Simulation summary

the reaction HI* → H* + I* on Ru(0001) precovered with 11.8 F per nm², 1.02 nm² cell / r²SCAN+rVV10//rev-vdW-DF2 (remark: the same calculation in rev-vdW-DF2 missed its lab check on clean surfaces' barriers; the clean surface's value is doubtful) / ΔΔE_TS (covered − clean, each vs. gas phase) 0.78 eV